Simulation summary

When Mg2ZnAs2 in P3m1 (under biaxial strain of -2.25% in the (0001) plane, other dimensions fixed) is calculated with r2SCAN, the energy relative to the unstrained cell is 11.75 meV/atom and the mean in-plane stress, positive in tension is -4.348 GPa.
When YAgTe2 in P2_12_12_1 is calculated with LDA (remark: doubtful: it includes the strain energy of another functional's geometry), the formation energy is -0.9 eV/atom.